Calculated properties

With r²SCAN, we obtain for a self-supporting film (orientation (112), thickness 1.09 nm) of NbP (space group #109) ([1-10] transport at 300 K, asymmetrically terminated film of 10 atomic planes, Nb-terminated top side decorated with ordered F adatoms at an areal density of 3.4 nm⁻²) (remark: not checked against measurements; magnetic here, unlike the bulk, perhaps spuriously; functionals differ widely on its moments) a ballistic conductance per unit width at E − EF = -0.2 eV of 1.46 G₀/nm, a ballistic conductance per unit width at E − EF = -0.1 eV of 1.94 G₀/nm, a ballistic conductance per unit width at E − EF = +0.1 eV of 2.86 G₀/nm and a ballistic conductance per unit width at E − EF = +0.2 eV of 3.38 G₀/nm. Calculations on a C atom (bonded to H, 2 C and Ru; one of 5 alike) of intact adsorbed Ru(EtCp)2 on adsorbate-free (100) surface of Si0.5Ge0.5 with p(2×2)-ordered tilted dimers (at a coverage of 0.82/nm²) with PBEsol ΔSCF on r2SCAN+rVV10 geometries (remark: its lab check passed, but had no case like this; one random arrangement of the alloy; partly dissociated, with a bond stretched by over 18%) yield a C 1s BE (vs. E_vac of the adsorbate-free surface, one-point calibration to experiment) of 289.88 eV. With LAK on r2SCAN geometries, we obtain for an In atom (with a share of the trapped electrons; neighbours O at 2.12, 2.19, 2.21, 2.27 and 2.34 Å; nearest metal In at 2.93 Å; 2.08 Å from the defect) at an O vacancy (charge 0; the missing O was bonded to 3 In and 1 Zn; nearest metals In at 2.0 Å, In at 2.1 Å, Zn at 2.5 Å, In at 2.7 Å and Zn at 2.9 Å) in amorphous phase of In-Ga-Zn-O with 3:1:1 cation stoichiometry (remark: such values missed their lab check, which had only other elements; a learned potential made the glass; it may ionize in a larger cell) a ¹¹⁵In quadrupole coupling C_Q (eQV_zz/h) of -151 MHz and an electric field gradient asymmetry parameter of 0.11. Calculations on an O vacancy with added NH near the interface of Al2O3 on Al0.25Ga0.75N(0001) (Al2O3/Al0.25Ga0.75N interface #1 (Ga-polar, (0001)), 0.8 Å on the amorphous Al2O3 side) with r²SCAN (remark: one site in one model; this method missed its lab check) yield a relaxed N-H bond length, charge 0 of 1.017 Å, an ωe of the N-H stretch, charge state 0 of 3476 cm^-1, an anharmonic N-H stretch wavenumber, charge state 0 of 3333 cm^-1, a harmonic N–D stretching frequency, charge state 0 of 2540 cm^-1 and an anharmonic fundamental N–²H stretch wavenumber, charge state 0 of 2463 cm^-1. Calculations on an In atom (neighbours O at 2.11, 2.12, 2.16, 2.19 and 2.20 Å; nearest metal Ga at 3.18 Å) in a-InGaO (In:Ga = 1:5) (undefected host, quenched structure no. 7) with LAK ΔSCF on r2SCAN geometries (remark: not checked against measurements; a learned potential made the glass) yield an In 3d core-level binding energy shift relative to the In average in the defect-free film of -0.08 eV. Calculations on an O atom (bonded to 2 Si at 1.60 to 1.62 Å with an angle of 163°; 2.7 Å from the defect's centre; 3.8 Å into the amorphous SiO2 from the interface) at a Si dangling bond (backed by three O) with added CH3 (charge 0; 2.8 Å into the amorphous SiO2 from the interface) in a stack of Si(001) with an overlayer of SiO2 with r2SCAN ΔSCF on HSE06 geometries (remark: atoms' shifts narrowly missed their lab check; one small model of the interface) yield an O 1s core-level shift with respect to the mean binding energy in the interior of a-SiO2 without the defect of -0.35 eV. With RPBE//r2SCAN+rVV10, we obtain for the reaction 1/2 H2(g) → H(surface) on diamond(111), with one H on each top C atom, after adsorbing 2.3 H per nm² (0.88 nm² cell) (remark: r2SCAN+rVV10 missed its lab check on metals; a rebuilt layer, which a real surface needn't reach) a mean energy change of the reaction on going from zero to this coverage of 1.16 eV. With r2SCAN + T-matrix and Boltzmann transport, we obtain for an interstitial Cu atom (Cu_i) in B1 MgO (charge state +2, 1 unpaired electron, free-carrier scattering neglected, defect concentration 1 × 10²⁰ cm⁻³) (remark: this method missed its lab check on dopants that give free carriers; the defect's scattering is probably a little low; leaves out scattering by the defect's spin or reorientation; may not be converged in the phonon mesh) a phonon thermal conductivity at 200 K of 37.9 W/m·K, a phonon thermal conductivity at 400 K of 24.5 W/m·K and a phonon thermal conductivity at 600 K of 17.5 W/m·K. With r2SCAN+rVV10, we obtain for 6-atom Nb cluster on a free-standing MoS2 monolayer with 1/16 of the top-layer S atoms removed (unreacted on the surface) (remark: this method missed its lab check; rests on an intact structure that is metastable against reacting with the surface; the flat form isn't level) a relative energy of the upright or heaped isomer with respect to the flat-lying isomer of -1.44 eV. Calculations on the reaction F* + H* → HF(g) (recombinative desorption) at neighbouring atoms of two dimers in one row (Ge-F and Sn-H) on (001)-(2×1) surface of Ge, clean away from the reaction site (A = 2.56 nm² per surface cell) with transition-state theory on r2SCAN+rVV10 (remark: this method missed its lab check on barriers) yield a log10 of the rate coefficient for crossing the barrier, in s⁻¹, at 300 °C of 1.3, a log10 of the rate coefficient for crossing the barrier, in s⁻¹, at 400 °C of 3.1 and a log10 of the rate coefficient for crossing the barrier, in s⁻¹, at 500 °C of 4.3. Calculations on Cd on C's site in TiC (space group Fm-3m) with RPBE on r2SCAN geometries (remark: not checked against measurements) yield a dissolution energy of Cd with bulk Cd and diamond as reference states of 5.48 eV. Calculations on an O atom (bonded to 1 In, 1 Ga and 1 Zn; 2.75 Å from the defect) at interstitial H (charge +1; as a hydroxyl; nearest metals Zn at 2.3 Å, Zn at 2.4 Å, Ga at 2.8 Å, Zn at 3.1 Å and Ga at 3.2 Å) in amorphous phase of In-Ga-Zn-O with 1:1:2 cation stoichiometry with HSE06 on r2SCAN geometries (remark: such values missed their lab check; a learned potential made the glass) yield a ¹⁷O QCC (C_Q) of 5.93 MHz. Calculations on an H atom (neighbours Ga at 1.61 Å (which has 3 O), In at 2.07 Å (4 O); nearest O at 2.46 and 2.53 Å) at an O vacancy holding one H (charge 0; as H on metal; the missing O was bonded to 2 In and 2 Ga; nearest metals In at 1.8 Å, Ga at 2.1 Å, In at 2.5 Å, Ga at 2.9 Å and In at 3.0 Å) in a-InGaO (In:Ga = 2:1) with r²SCAN (remark: a learned potential made the glass; it may ionize in a larger cell; this form is never the stable one in HSE06) yield a local s spin magnetization inside the PAW sphere of 0.027 electrons. With PBEsol ΔSCF on r2SCAN+rVV10 geometries, we obtain for an O atom (in a molecule with no bond to the surface; bonded to C and Si; one of 4 alike) of intact adsorbed Si(OEt)4 on β-Si3N4 (0001) facet functionalized with NH2 at 6.0/nm² and NH at 6.0/nm² (at a coverage of 0.67/nm²) (remark: its lab check passed, but had no case like this) an O 1s BE (vs. E_vac of the adsorbate-free surface, one-point calibration to experiment) of 537.11 eV. Calculations on a Si dangling bond (backed by three C) near the interface of Al2O3 on 4H-SiC(0001) (0.8 Å into the 4H-SiC from interface 1, the Si face, (0001), of 4H-SiC against Al2O3, total charge 0, reaction: Si• + HCl → Si-Cl + H) with LC-ωPBE (remark: one path at one site in one model; a doubtful saddle; no saddle lies above both ends; not checked against measurements) yield a ΔETS vs. DB⁰ + HCl(g) of 1.18 eV. Calculations on Al-site vanadium in rhombohedral perovskite LaAlO3 (M_tot = 0 μ_B at q = +2, M_tot = 1 μ_B at q = +1) with r²SCAN (remark: from an extrapolated curve; such barriers missed their lab check, and real ones can be far lower) yield a classical barrier for electron capture at charge state +2 (configuration-coordinate diagram) of 1.47 eV. Calculations on the etch step (*Si)2SiBr2 + Cl(g) → (*Si)SiBr2Cl + *Si• (Cl• breaking the Si-Si back bond; once the site has reacted with 1 Br2) on (2×1)-reconstructed Si(100) carrying one Br on every dimer atom (surface area of 1.18 nm² per cell) with rev-vdW-DF2//r2SCAN+rVV10 (remark: not checked against measurements; includes the strain of a crowded layer; one ligand starts as a bridge to another atom; other bonds change too; without the halogen atom's spin-orbit coupling) yield an energy change from the separated reactants to the product of -2.04 eV. Calculations on the band of the Si-O stretch of O bonded to Mg and Si (one mode per cell) at the reacting site after the step Mg-O-H* + Hf(NMe2)4 → Mg-O-Hf(NMe2)3* + HNMe2 (earlier: MgCp2 binds at O-H and loses Cp as CpH, then H2O replaces the grafted group's Cp with OH, releasing CpH) on hydroxylated α-cristobalite SiO2(101) (single silanols, 4.9 OH/nm²) (in-plane cell area of 1.6 nm²) with r2SCAN+rVV10 (remark: such values missed their lab check in r2SCAN+rVV10; the product may have lower forms) yield a harmonic frequency of 1112 cm^-1 and a harmonic vibrational frequency upon H-to-D isotopic substitution of 1111 cm^-1. With harmonic transition-state theory on optB88-vdW//rev-vdW-DF2, we obtain for bond cleavage in Si3H8* yielding SiH3SiHSiH3* and H* on the Co/Si-terminated (100) facet of CoSi decorated with Si adatoms at 13.7 nm⁻² (in-plane cell area 1.17 nm²) (remark: the same calculation in rev-vdW-DF2 missed its lab check on clean surfaces' barriers) a log10 of the forward rate coefficient in s⁻¹ at 200 °C of 7.3, a log10 of the forward rate coefficient in s⁻¹ at 300 °C of 8.2, a log10 of the forward rate coefficient in s⁻¹ at 400 °C of 8.8, a log10 kb (s⁻¹ per site, unit coverages) at 300 °C of -1.0 and a log10 of the reaction probability per incident gas molecule at 300 °C of -2.7. Calculations on the (0001) surface of hexagonal La2O3, initially bare, after adsorbing 11.6 HCl per square nanometre (surface area of 1.20 nm² per cell) with r2SCAN+rVV10 (remark: a rebuilt layer, which a real surface needn't reach) yield a modification-induced vacuum level shift, measured against the potential deep inside the slab of 1.28 eV. Calculations on an O atom (bonded to 1 In, 1 Ga and 1 Zn; 3.07 Å from the defect) at interstitial H (charge +1; as a hydroxyl; nearest metals Zn at 2.5 Å, Zn at 2.5 Å, In at 2.6 Å, In at 2.7 Å and In at 2.8 Å) in amorphous In-Ga-Zn oxide (In:Ga:Zn = 1:3:2) with r²SCAN (remark: such values missed their lab check; a learned potential made the glass) yield a ¹⁷O QCC (C_Q) of 4.00 MHz and an electric field gradient asymmetry parameter of 0.59. With rev-vdW-DF2, we obtain for Al(C2H5)3 adsorbed on Al/Ni-terminated NiAl(110) precovered with 3.0 Me-amd per nm² (1.64 nm² cell, Me-amd: N,N'-dimethylacetamidinate) an adsorbate net charge from Bader charge analysis of -0.02 e, an adsorption-induced work function change of 0.05 eV and an upper end of the adsorbate's harmonic vibrational spectrum of 2990 cm^-1. With GGA-PBEsol, we obtain for the band of the bend of OH bonded to two Hf (the highest in wavenumber of 7 such; one mode per cell) at the reacting site before the step O-H* + O-Hf(OH)3* → (O)2Hf(OH)2* + H2O (earlier: HfCl4 binds at O-H and loses Cl as HCl, then H2O replaces the grafted group's Cl with OH, releasing HCl (three times)) on hydroxylated monoclinic HfO2(-111) with terminal and bridging OH densities of 2.3 and 2.3 nm⁻² respectively (in-plane cell area of 1.3 nm²) (remark: such values missed their lab check in r2SCAN+rVV10) a harmonic frequency of 1152 cm^-1. With r²SCAN, we obtain for an O atom (bonded to 3 In and 1 Zn; 3.48 Å from the defect) at interstitial H (charge -1; as H on metal; nearest metals In at 1.8 Å, Zn at 1.9 Å, Ga at 2.3 Å, In at 2.6 Å and In at 3.5 Å) in amorphous In-Ga-Zn oxide (In:Ga:Zn = 2:3:1) (remark: not checked against measurements; a learned potential made the glass; usually not the lowest form at this charge; includes a lasting rearrangement of the glass; without the cell's charged background, about 0.2 eV higher per unit of positive charge; with the core hole its sign may differ) an initial-state O 1s core-level binding energy shift relative to the O average in the defect-free film of -0.08 eV and a ΔEB(O 1s, initial state) with respect to the same site in the defect-free cell of -0.41 eV. Calculations on a Ga atom (neighbours O at 1.90, 1.92, 1.95 and 2.07 Å; H at 1.60 Å; nearest metal Ga at 2.95 Å; 1.6 Å from the defect) at interstitial H (charge -1; as H on metal; nearest metals Ga at 1.6 Å, Ga at 2.3 Å, Ga at 3.0 Å, Ga at 3.1 Å and Ga at 3.2 Å) in Ga2O3 (amorphous) with r²SCAN (remark: not checked against measurements; a learned potential made the glass; usually not the lowest form at this charge; without the cell's charged background, about 0.2 eV higher per unit of positive charge; with the core hole its sign may differ) yield an initial-state Ga 1s core-level binding energy shift relative to the Ga average in the defect-free film of -0.33 eV and a ΔEB(Ga 1s, initial state) with respect to the same site in the defect-free cell of -0.53 eV. Calculations on randomly placed F atoms on Ir sites in Ir (space group Fm-3m) (5.8 per 100 lattice sites, atoms at rest, averaged over directions) with r2SCAN + Kubo-Greenwood on PBEsol geometries (remark: many defects may have changed form on relaxing) yield a residual (zero-temperature) resistivity of 27.9 uOhm cm and a specific residual resistivity of the defects ρ0/c of 4.8 μΩ cm per % of sites. Calculations on layered hexagonal phase of Al0.67Sc0.33N with an yttrium cation fraction of 16.7%, constrained to stay flat (in-plane lattice fixed to that of wurtzite (0001) at -2% biaxial strain, one Al24Sc16Y8N48 special quasirandom structure) with r2SCAN+rVV10 (remark: not checked against measurements) yield a lattice parameter a of 3.336 Å and a c of 4.660 Å. Calculations on a zero-bias MIM junction of FE ZrO2(111) (Pca2_1) with Ru(0001) on both sides (6 cation planes thick, hcp Ru strained to fit the film, abrupt single-domain model, polarization counted from cubic fluorite, polarized from bottom to top, with one O vacancy just under cation plane 2 from the bottom (by its place in the cubic fluorite), on a site that is threefold in the bulk, one per 46 Å², neutral cell) with r2SCAN+rVV10 (remark: not checked against measurements; the defect may be spread over several sites) yield an electron donation from the defect to the bottom electrode (BE) atoms by Bader partitioning of 0.87 and a number of electrons donated by the defect to the top electrode's own atoms (Bader analysis) of 0.01. Calculations on an N vacancy with added 2 H near the interface of pseudomorphic Al0.25Ga0.75N on GaN(0001) (in the GaN, 1.6 Å away from interface 1 with Al0.25Ga0.75N, gallium face (0001)) with HSE06 (remark: one site in one model; its depth differs with its charge; this method missed its lab check) yield an a_iso (69Ga, atom with the most spin, q = +2) of 947.6 MHz. Calculations on an O atom (bonded to 3 Ga; 2.38 Å from the defect) at an O vacancy (charge +2; the missing O was bonded to 3 Ga; nearest metals Ga at 1.9 Å, Ga at 2.6 Å, Ga at 2.8 Å, Ga at 3.0 Å and Ga at 3.0 Å) in a-GaZnO (Ga:Zn = 5:1) with r²SCAN (remark: such values missed their lab check; a learned potential made the glass; includes a lasting rearrangement of the glass) yield a ¹⁷O QCC (C_Q) of 6.64 MHz and an electric field gradient asymmetry parameter of 0.21. Calculations on an In atom (bonded to 6 O; 3.40 Å from the defect) at interstitial H (charge -1; as a hydroxyl; nearest metals Ga at 2.4 Å, In at 2.8 Å, Ga at 2.9 Å, Ga at 3.1 Å and Ga at 3.4 Å) in a-InGaO (In:Ga = 1:2) with r²SCAN (remark: not checked against measurements; a learned potential made the glass; metals trap two of the electrons, and in HSE06 such forms are almost never as stable as charge +1; without the cell's charged background, about 0.2 eV higher per unit of positive charge; with the core hole its sign may differ) yield an initial-state In 1s core-level binding energy shift relative to the In average in the defect-free film of -0.37 eV and a ΔEB(In 1s, initial state) with respect to the same site in the defect-free cell of 0.22 eV. Calculations on an O atom (bonded to 2 In and 2 Zn; 3.02 Å from the defect) at an O vacancy holding one H (charge +1; as H on metal; the missing O was bonded to 2 In and 2 Zn; nearest metals Zn at 2.0 Å, In at 2.1 Å, Zn at 2.1 Å, In at 2.5 Å and Zn at 2.9 Å) in a-InZnO (In:Zn = 1:2) with r²SCAN (remark: such values missed their lab check; a learned potential made the glass; the sign means little, as η is near 1) yield a ¹⁷O QCC (C_Q) of 2.79 MHz and an electric field gradient asymmetry parameter of 0.99.